Simulation summary

r²SCAN predicts that a Zn atom (bonded to 4 O; 3.42 Å from the defect) at an O vacancy holding one H (charge +1; as H on metal; the missing O was bonded to 1 Ga and 2 Zn; nearest metals Ga at 1.9 Å, Zn at 1.9 Å, Zn at 2.5 Å, Ga at 3.3 Å and Zn at 3.4 Å) in amorphous In-Ga-Zn oxide (In:Ga:Zn = 1:1:2) (remark: not checked against measurements; a learned potential made the glass; without the cell's charged background, about 0.2 eV higher per unit of positive charge; with the core hole its sign may differ) has an initial-state Zn 1s binding-energy shift (relative to its element's mean in the defect-free film) of -0.19 eV and an initial-state Zn 1s binding-energy shift (relative to the same atom without the defect) of 0.04 eV.
HSE06 gives a Si vacancy near the SiO2/4H-SiC(1-100) interface (2.8 Å into the 4H-SiC from interface 1, at a site bonded to 4 C) (remark: one site in one model; a metastable level; the defect moves or rebonds away from this site; this method missed its lab check; includes rebonding) a vertical level above valence band of 4H-SiC (charge 0 to -1) of 3.14 eV, a relaxation energy after the vertical transition (charge 0 to -1) of 1.21 eV, a vertical level above valence band of 4H-SiC (charge -1 to 0) of 1.03 eV, a relaxation energy after the vertical transition (charge -1 to 0) of 0.90 eV and a mass-weighted displacement ΔQ between the charge states (0/-1) of 10.1 amu^½ Å.
transition-state theory on RPBE//r2SCAN+rVV10 predicts that the reaction F* + H* → HF(g) (recombinative desorption) at neighbouring atoms of two dimers in one row (Ge-F and Sn-H) on otherwise H-terminated Ge(001)-(2×1) (2.56 nm² cell) (remark: r2SCAN+rVV10 missed its lab check on barriers) has a log10 of the rate constant of crossing the barrier in s⁻¹ (300 °C) of 1.1, a log10 of the rate constant of crossing the barrier in s⁻¹ (400 °C) of 2.9 and a log10 of the rate constant of crossing the barrier in s⁻¹ (500 °C) of 4.2.
r2SCAN-D4/SMD//B3LYP-D4 gives the aqueous cleavage of the Si-O bond of Si(OH)2-O in the ring Si(OH)2O(SiH2O) (a cluster model of strained SiO2) by water (helped by NH3) (3 further explicit waters, etchant at 1 mol/L, associative path) (remark: this method missed its lab check) a Gibbs energy barrier at 25 °C (largest rise from the reactants or any minimum reached first) of 20.7 kJ/mol and a log10 of the Eyring rate per bond in s⁻¹ (25 °C, 1 mol/L of etchant) of 9.2.
ωB97X-D3(BJ) gives the transition state of the gas-phase ligand exchange MoHCp(CO)3 + AlCl3 → MoCpCl(CO)3 + AlHCl2 (singlet path) a Al-H distance (forming bond) of 1.61 Å and a Al-H Mayer bond order (forming bond) of 0.67.
DD-RSH-CAM gives interstitial Ti in InAl3P4 in P-43m (an ordered alloy) a distance from the Ti atom to its nearest neighbour, P (charge +3) of 2.36 Å, a distance from the Ti atom to its nearest neighbour, Al (charge +2) of 2.64 Å and a distance from the Ti atom to its nearest neighbour, Al (charge +1) of 2.60 Å.
r2SCAN on HSE06 geometries gives Al on Hf's site next to Ga on Hf's site in HfZrO4 in Pc (polar orthorhombic phase, Hf and Zr in alternate (001) planes, charge -1, spin 1/2, about C1 symmetry, nucleus: O with 1 Al at 2.04 Å, 1 Hf at 2.05 Å, 1 Zr at 2.18 Å and 1 O at 2.23 Å, 2.23 Å from the atom with the most spin) (remark: this charge is never the stable one) a quadrupole coupling eQVzz/h of ¹⁷O of -3.10 MHz and a net spin on the atom (in its Voronoi cell) of 0.262 electrons.
ωB97M-V//ωB97X-D3(BJ) gives gas-phase DEA to Nb(tBu)Cl4 giving NbCl4 + tBu⁻ (remark: not checked against measurements) a thermochemical threshold energy at 0 K of 1.25 eV.
harmonic transition-state theory on RPBE//rev-vdW-DF2 gives the reaction Pt(CH3)3(Cp)* → Pt(cyclo[CCHCHCHCH])(CH3)3* + H* on Si-terminated PtSi(011) (axes b < a < c) precovered with 3.8 N(CH3)2 per nm² (1.58 nm² cell) (remark: may be too fast, as any rise to the separated fragments isn't counted; the reactant is unbound in this method, so this means little) a log10 of the forward rate constant in s⁻¹ (200 °C) of -9.3, a log10 of the forward rate constant in s⁻¹ (300 °C) of -5.6 and a log10 of the forward rate constant in s⁻¹ (400 °C) of -3.0.
HSE06 on r2SCAN geometries predicts that a Zn atom (bonded to 4 O; 3.47 Å from the defect) at an O vacancy (charge 0; the missing O was bonded to 2 In and 1 Zn; nearest metals Zn at 1.2 Å, In at 1.9 Å, In at 2.1 Å, Zn at 3.2 Å and Zn at 3.4 Å) in amorphous In-Zn-O with In:Zn = 1:3 (remark: such values missed their lab check; a learned potential made the glass) has a quadrupole coupling C_Q of ⁶⁷Zn of 16.0 MHz.
DD-PBE0 on HSE06 geometries predicts that a substitutional niobium atom (Nb_C) in diamond (carbon) (charge -1, spin 1, about Td symmetry, nucleus: C with 4 C at 1.52 to 1.54 Å, 5.07 Å from the atom with the most spin, mean of 12 alike) has an isotropic ¹³C hyperfine coupling a of 1.49 MHz, an axial ¹³C hyperfine coupling b (A∥ = a + 2b) of 0.10 MHz and a net spin on the atom (in its Voronoi cell) of 0.001 electrons.
r2SCAN ΔSCF on r2SCAN+rVV10 geometries predicts that a surface Cu atom (bonded to 8 Cu, and to C of the adsorbate; level with the adsorbate-free surface's top heavy atom; one of 4 alike) beside reacted W(CO)6 (split into C5O5W (on Cu) and CO (on Cu)) on pristine Cu(100) (coverage 0.99 per nm²) (remark: its lab check passed, but had no case like this; other products may be lower) has a core-level Cu 2p3/2 binding energy (from the Fermi level, calibrated to one measured line) of 932.90 eV, a core-level Cu 2p3/2 binding-energy shift (relative to the substrate's own line) of 0.10 eV, an initial-state part of the Cu 2p3/2 shift (relative to the substrate's own line) of 0.00 eV and a final-state (screening) part of the Cu 2p3/2 shift (relative to the substrate's own line) of 0.10 eV.